We ran DFT (PBEsol) on Hf2Ta4Si3Ge (space group Amm2) and found that its longitudinal acoustic velocity (polycrystalline average) is 5.347 km/s, its transverse wave speed c_T in a polycrystalline solid is 3.134 km/s and its Debye characteristic temperature from elastic data is 408.7 K.
When Au substituting for V in scheelite-type LuVO4 (space group I41/a) (25% Au) is calculated with HSE06 hybrid DFT, the computed maximum gap around the Fermi energy is 2.646 eV and the computed electronic gap between occupied and empty levels is 2.646 eV. Experimentally, undoped LuVO4 (I41/amd) has a band gap of 3.8 eV (single crystal).
When a neutral C interstitial in HfZrCTe (space group P6₃mc) (32-atom cell) is calculated with r2SCAN meta-GGA, the density of states within about 0.4 eV of the Fermi energy is 0.277 states/eV per atom.
When Pb₆Te₃Se₂S (space group Pmm2) is calculated with HISS (remark: doubtful), the conduction-band effective mass is 0.18 m0.